Simulation summary

r2SCAN predicts that an O atom (bonded to 1 In, 1 Ga and 2 Zn; to 1 In and 2 Zn without the defect; 3.82 Å from the defect) at interstitial H (charge -1; as H on metal; nearest metals Zn at 1.6 Å, In at 1.8 Å, In at 3.2 Å, In at 3.4 Å and Ga at 3.5 Å) in a-InGaZnO (In:Ga:Zn = 2:1:1) (remark: such values missed their lab check; a learned potential made the glass; usually not the lowest form at this charge; includes a lasting rearrangement of the glass) has a quadrupole coupling C_Q of ¹⁷O of 1.20 MHz and a field-gradient asymmetry η of 0.44. HSE06 on r²SCAN geometries predicts that an O atom (bonded to 1 In and 2 Ga; 2.90 Å from the defect) at an O vacancy (charge 0; the missing O was bonded to 1 In and 2 Ga; nearest metals Ga at 1.4 Å, Ga at 1.6 Å, In at 2.6 Å, In at 3.8 Å and In at 3.9 Å) in amorphous In-Ga oxide (In:Ga = 1:1) (remark: such values missed their lab check; a learned potential made the glass) has a quadrupole coupling C_Q of ¹⁷O of 4.97 MHz. r2SCAN predicts that an O atom (bonded to 2 In and 1 Ga at 1.84 to 2.25 Å) in low-density amorphous InGaZnO4 (5.24 g/cm³) (quenched sample no. 2, free of defects) (remark: such values missed their lab check; a learned potential made the glass) has a quadrupole coupling C_Q of ¹⁷O of 3.97 MHz and a field-gradient asymmetry η of 0.20. r2SCAN predicts that an O atom (bonded to 3 In and 1 Zn; 2.70 Å from the defect) at an O vacancy holding one H (charge +1; as H on metal; the missing O was bonded to 3 In and 1 Zn; nearest metals Zn at 2.0 Å, In at 2.2 Å, In at 2.2 Å, In at 2.7 Å and Zn at 3.3 Å) in a-In-Zn-O (cation ratio In:Zn = 1:1) (remark: such values missed their lab check; a learned potential made the glass; the sign means little, as η is near 1) has a quadrupole coupling C_Q of ¹⁷O of -1.42 MHz and a field-gradient asymmetry η of 0.97.